Computed values

crystal  space group  system  theory  vacuum work function [eV]
Al5GaCo6 (001) surface  Cmmm  3 Co termination above 3 Al  DFT-r2SCAN  4.37
Fe4Ta4Si7 (101) surface  I4/mmm  a half-occupied layer of Fe termination above Ta2Si2  DFT-r2SCAN  4.15
Zn3Cu2Sc2 (20-1) surface  C2/m  a half-occupied layer of Sc termination above Zn  DFT-r2SCAN  3.15
ZnAu2CuMg2Sc2 (101) surface  P-4m2  a half-occupied layer of CuZn termination above 2 Sc  DFT-r2SCAN  3.39
Ni5Pu (10-11) surface  P6/mmm  Ni termination above Ni and Ni  DFT-r2SCAN  4.29
In5IrSr (101) surface  P4/mmm  In termination above In and IrIn  DFT-r2SCAN  4.08
NdFe2Si2  I4/mmm  (101) surface, ending in Nd over Fe  DFT-r2SCAN  2.17
Sc3Se  Cmcm  (001) surface, ending in ScSe over Sc  DFT-r2SCAN  2.92
Sn3AuSr3 (010) surface  C2/m  Sn3AuSr3 termination above Sn3AuSr3  DFT-r2SCAN  3.32
Na2YbCdSb2  Pmc21  (010) surface, ending in Na over Na  r2SCAN+rVV10  2.67
SnTi4S8 (10-11) surface  R-3m  2 S termination above Ti2Sn  DFT-r2SCAN  4.95
Al2NiFe (001) surface  P4/mmm  FeNi termination above 2 Al  DFT-r2SCAN  4.30
Sr2FeMoO6  I4/m  (100) surface, ending in half a plane of O over half a plane of O and Sr2FeMoO2  DFT-r2SCAN  3.93
CaPd3V4O12  Im-3  (211) surface, ending in O over O and O  DFT-r2SCAN  5.71
CuAg2YF8 (011) surface  P-1  F termination above Cu  DFT-r2SCAN  6.90
RuNiSc (011) surface  Imma  Sc termination above Ru  DFT-r2SCAN  3.72
AlMo2W (010) surface  Ama2  a half-occupied layer of Al termination above WMo  DFT-r2SCAN  4.50
α-Sn2Pd (001) surface  -  2 Sn termination above Pd  DFT-r2SCAN  4.18
InRu4Zr3 (01-12) surface  R-3m  2 Ru termination above 2 Zr  DFT-r2SCAN  3.84
SrAu4Cd2  I4/mmm  (110) surface, ending in half a plane of Au over SrAu2  DFT-r2SCAN  4.00
CoScSi2 (010) surface  Cmcm  Sc termination above 2 Si  DFT-r2SCAN  3.25
Fe3Si (111) surface  Fm-3m  a half-occupied layer of Fe termination above Fe and Si  DFT-r2SCAN  3.99
FeTh2B10 (100) surface  Pbam  B termination above B and ThB2  DFT-r2SCAN  4.26
TmAl2  Fd-3m  (100) surface, ending in Tm over 2 Al  DFT-r2SCAN  3.06
D019 Ir3W (10-11) surface  -  2 Ir termination above WIr  DFT-r2SCAN  4.89
VIrGe  F-43m  (311) surface, ending in V over Ge  DFT-r2SCAN  4.22
Al2Co3Fe (100) surface  P4/mmm  a half-occupied layer of Co termination above FeAl2  DFT-r2SCAN  4.07
PdCoSb2 (0001) surface  P-3m1  a half-occupied layer of Pd termination above Sb  DFT-r2SCAN  4.13
ε-FeSi (100) surface  -  FeSi termination above FeSi  DFT-r2SCAN  4.30
Y5SbTe5 (010) surface  C2/m  Y5SbTe5 termination above Y5SbTe5  r2SCAN+rVV10  3.38
Al2Fe7 (11-20) surface  P-3m1  Al2Fe7 termination above Al2Fe7  DFT-r2SCAN  4.73
Ti4CN  P21/c  (11-1) surface, ending in Ti over Ti2CN  DFT-r2SCAN  3.52